DFT results

We ran r2SCAN-L on Y2BiO2 (I4/mmm, no. 139) and found that its volume is 20.1 Å³/atom. When Cs2TeSOF4 (Cm, no. 8) is calculated with GGA-PBEsol, the lowest optical phonon at the zone centre (negative if imaginary) is 37.91 cm⁻¹, the mean electronic relative permittivity is 2.767 and the long-wavelength refractive index (mean over directions) is 1.664. When GeSiO4 (I41md, no. 109) (+2% axial strain along [110] at fixed cross-section) is calculated with rigid-ion Morse (force field), the energy relative to the unstrained cell is 4.643 meV/atom and the uniaxial stress, positive in tension is 8.143 GPa. We ran GGA-PBEsol on ZrAuCu (P-6m2, no. 187) and found that its elastic Debye temperature is 281.5 K. When Cr2Pt3 (I4/mmm, no. 139) (lattice parameters set to V2Pt3 values) is calculated with r²SCAN (remark: doubtful), the net magnetic moment is 1.17 μB/atom. When MnCo2Sn (Fm-3m) (-1.5% uniaxial strain along [110]) is calculated with LDA, the density of states within about 0.2 eV of the Fermi level is 0.350 states/eV per atom, the mean Fermi velocity is 5.023 10⁵ m/s, the spin polarisation near the Fermi level is 75.43 % and the largest spin moment on one atom is 3.068 μB. Measurements on unstrained MnCo2Sn (L2_1, Fm-3m) find an ordered moment of 3.6 μB (for Mn). When RbAlSbH (P3m1, no. 156) is calculated with WC (remark: doubtful), the hole mass (harmonic mean over directions) is 0.234 m_e. When Nb2FePtSn2 (I-42d, no. 122) (+3% biaxial strain parallel to (100)) is calculated with r²SCAN, the volume is 19.6 Å³/atom.